DFT results

DFT (PBEsol) run on WC-type TaAs finished: mean atomic volume = 17.1 A^3/atom
DFT (PBE) run on tetragonal InBSb2 (space group #115), +2% (001) biaxial strain (remark: doubtful) finished: DOS within ~0.2 eV of E_F = 0.126 states/eV per atom